First-principles data

Q: What does HSE06 on r2SCAN+rVV10 geometries give for the Ta-for-Nb substitution at a (11-20)-plane 180° domain wall in the R3c phase of LiNbO3 (Y-type domain wall, defect charge 0, position (0.5, 0.5, 0.5) referred to the paraelectric parent's rhombohedral cell, one defect per 82 Å² in the wall plane) (remark: not checked against measurements)?
A: The E_bind (defect–wall, positive when attractive) is 0.050 eV and the magnitude of ΔE between the domains on either side of the wall is 0.000 eV.

Q: What does PBE0-D3(BJ)//ωB97X-D3(BJ) give for the process AgS(g) + e⁻ → Ag(g) + S⁺(g) + 2e⁻ (remark: not checked against measurements)?
A: The reaction threshold energy from thermochemistry at 0 K is 12.70 eV.

Task: estimate the HSE06 on r2SCAN geometries result for an O atom (bonded to 2 In and 2 Zn; 2.65 Å from the defect) at an O vacancy holding two H (charge +2; as one H on metal and a hydroxyl; the missing O was bonded to 3 In and 1 Zn; nearest metals Zn at 1.9 Å, In at 2.1 Å, In at 2.2 Å, In at 2.4 Å and In at 3.6 Å) in amorphous In-Ga-Zn oxide (In:Ga:Zn = 4:1:1) (remark: such values missed their lab check; a learned potential made the glass).
Answer: nuclear quadrupole coupling constant C_Q of ¹⁷O 2.57 MHz

Q: What does BEEF-vdW on rev-vdW-DF2 geometries give for an ordered monolayer of the sulfonic acid C18H38O3S (R-SO3H → RSO3* + ½ H2, R = octadecyl) on bare Cu(100) (4.51 molecules per nm², 2 per cell) (remark: this kind of calculation missed its lab check; such changes were mostly too negative)?
A: The work function change upon coating is -0.98 eV.